Computed values

Crystal & Space group & System & Theory & Remark & Highest-frequency Γ mode without LO–TO splitting [cm⁻¹] \\
\hline
MgIn₂ & I4/mmm & +1.5% uniaxial strain along [110] & GGA-PBEsol & without LO-TO splitting & 184 \\
Os₂Al₃Ga & C2 & - & GGA-PBEsol & without LO-TO splitting & 461 \\
SrNa₂S₂ & I4/mmm & - & PET-OMAD-S (machine-learned potential) & without LO-TO splitting & 271 \\
HfMgTi₂As₂ & I4mm & - & SevenNet-0 (machine-learned potential) & without LO-TO splitting & 268 \\
SbGaN₂ & R-3m & - & r²SCAN & without LO-TO splitting & 470 \\
K5AgO2Se & P4/mmm & - & PET-MAD-S 1.6 (machine-learned potential) & without LO-TO splitting & 544 \\
CsCuTlBi & R3m & - & GGA-PBEsol & without LO-TO splitting & 145 \\
Au₃PSe₄ & I-42m & - & vdW-DF & without LO-TO splitting & 285 \\